First-principles data

In the lab, MgAl2O4 (Fd-3m) shows a density of 3.55 g/cm³ (spinel) and a cohesive energy of 6.101 eV per atom. r2SCAN gives magnesium aluminum oxide spinel a mass density of 3.58 g/cm3, an energy relative to competing phases of -41 meV per atom and an atomisation energy per atom of 6.15 eV/atom.

As measured, PbS (cubic, Fm-3m) has a density of 7500 kg/m³ (299 K). optB86b-vdW predicts that PbS (Cmcm) has a mass density of 7.67 g/cm3 and an energy relative to competing phases of 35 meV per atom.

rev-vdW-DF2 gives WAlP$_{2}$S (No. 164) a mass density of 5.52 g/cm3 and an energy relative to competing phases of 67 meV per atom.

r2SCAN predicts that the barium scandium hafnium oxide Ba$_{2}$ScHfO$_{6}$ (No. 225) has a mass density of 6.75 g/cm3, an energy relative to competing phases of 48 meV per atom, an atomisation energy per atom of 6.50 eV/atom and a Fermi-level density of states of 0.44 per eV per atom.